SevenNet-l3i5 (machine-learned potential) run on zirconium(IV) nitride in I-43d finished: formation energy = -1.32 eV/atom
DFT (r2SCAN) run on Sc2CuInO4 in P-6m2 finished: formation energy = -2.66 eV/atom
PET-OMAD-S (machine-learned potential) run on InAlN2 in P3m1 finished: formation energy = -0.65 eV/atom
revPBE run on IrHfSi2 in Pmn21 (remark: doubtful: it includes the strain energy of another functional's geometry) finished: formation energy = -0.62 eV/atom